## hydrogen-terminated Si(111) surface, reaction SnH4(g) + H* → SnH3* + H2(g) (exchange with a surface group; the molecule's Sn atom gives one of its own H atoms to the leaving group, and takes the surface's) at a surface Si atom, 1.15 nm² cell
transition-state theory on RPBE//r2SCAN+rVV10 results
remark: not checked against measurements
log10 of the barrier-crossing rate in s⁻¹ per vacant site from the gas phase at 400 °C and 1 Torr: -10.2
log10 of the barrier-crossing rate in s⁻¹ per vacant site from the gas phase at 600 °C and 1 Torr: -6.7
log10 of the barrier-crossing rate in s⁻¹ per vacant site from the gas phase at 800 °C and 1 Torr: -4.4
log10 of the barrier-crossing rate in s⁻¹ per vacant site from the gas phase at 1000 °C and 1 Torr: -2.8

## dimerized Si0.5Ge0.5(100)-(2×1) with all dimer atoms singly capped by hydrogen, etch step (*Si)GeF3 + HF(g) → *SiH + GeF4(g) (HF breaking the last Ge-Si back bond; once the site has reacted with 2 HF), at the Ge that starts bonded to F at 1.73, F at 1.75, F at 1.75 and Si at 2.39 Å, whose 2.39 Å bond breaks, 1.22 nm² cell
transition-state theory on HSE06-D3(BJ)//r2SCAN+rVV10 with a CCSD(T) cluster correction results
remark: r2SCAN+rVV10 missed its lab check on barriers; one random arrangement of the alloy
log₁₀ of the barrier-crossing rate (s⁻¹ per free site) from the gas phase at 25 °C and 1 Torr: -31.7
log₁₀ of the barrier-crossing rate (s⁻¹ per free site) from the gas phase at 250 °C and 1 Torr: -16.9
log₁₀ of the barrier-crossing rate (s⁻¹ per free site) from the gas phase at 600 °C and 1 Torr: -8.9
log₁₀ of the surface reaction rate constant k (s⁻¹) from the adsorbed state at 25 °C: -27.1
log₁₀ of the surface reaction rate constant k (s⁻¹) from the adsorbed state at 250 °C: -10.2
log₁₀ of the surface reaction rate constant k (s⁻¹) from the adsorbed state at 600 °C: -1.2

## clean (2×2)-reconstructed GaAs(111)B surface, reaction HCl(g) → Cl* + H* (dissociative adsorption) at two atoms of one trimer (bare As and bare As), 1.66 nm² cell
transition-state theory on RPBE//r2SCAN+rVV10 results
remark: r2SCAN+rVV10 missed its lab check on barriers; a lower path may exist
log10 r (r in s⁻¹ per free site), from the gas phase at 1 Torr and 400 °C: -6.2
log10 r (r in s⁻¹ per free site), from the gas phase at 1 Torr and 550 °C: -4.5
log10 r (r in s⁻¹ per free site), from the gas phase at 1 Torr and 700 °C: -3.2

## (101) face of α-cristobalite (SiO2) bearing 4.9 single silanols (≡Si–OH) per square nanometre, reaction O-GeH3* + H2O → O-GeH2(OH)* + H2 (co-reactant's ligand exchange; following O-H* + Ge2H6 → O-GeH3* + GeH4; the grafted Ge is bonded to one O of the surface; GeH3 = germyl), 1.63 nm² cell
transition-state theory on RPBE//r2SCAN+rVV10 results
remark: r2SCAN+rVV10 missed its lab check on barriers
log10 of the barrier-crossing rate in s⁻¹ per vacant site from the gas phase at 100 °C and 1 Torr: -20.3
log10 of the barrier-crossing rate in s⁻¹ per vacant site from the gas phase at 200 °C and 1 Torr: -16.1
log10 of the barrier-crossing rate in s⁻¹ per vacant site from the gas phase at 300 °C and 1 Torr: -13.3
log10 of the barrier-crossing rate in s⁻¹ per vacant site from the gas phase at 400 °C and 1 Torr: -11.4
log10 k for the surface reaction of the adsorbed reactant (k in s⁻¹, 100 °C): -13.0
log10 k for the surface reaction of the adsorbed reactant (k in s⁻¹, 200 °C): -8.1

## bare p(2×2) reconstruction of Ge(100), dimers buckled, reaction MeOH → OMe* + H* (dissociative adsorption), 1.28 nm² cell
transition-state theory on RPBE//r2SCAN+rVV10 results
remark: r2SCAN+rVV10 missed its lab check on barriers
log10 r (r in s⁻¹ per free site), from the gas phase at 1 Torr and 100 °C: -7.8
log10 r (r in s⁻¹ per free site), from the gas phase at 1 Torr and 200 °C: -6.0
log10 r (r in s⁻¹ per free site), from the gas phase at 1 Torr and 300 °C: -4.8
log10 r (r in s⁻¹ per free site), from the gas phase at 1 Torr and 400 °C: -3.9

## hydroxyl-covered α-Al2O3(0001) surface bearing 15.3 bridging OH groups nm⁻², reaction CoCp(CO)2 → Co(C5H5)(CO)* + CO (neutral ligand's displacement), 1.37 nm² cell
transition-state theory on RPBE//r2SCAN+rVV10 results
remark: not checked against measurements; a spin crossing wasn't calculated; a structure isn't fully relaxed; its electronic state is in doubt
log10 r (r in s⁻¹ per free site), from the gas phase at 1 Torr and 100 °C: -31.1
log10 r (r in s⁻¹ per free site), from the gas phase at 1 Torr and 200 °C: -24.3
log10 r (r in s⁻¹ per free site), from the gas phase at 1 Torr and 300 °C: -19.8
log10 r (r in s⁻¹ per free site), from the gas phase at 1 Torr and 400 °C: -16.7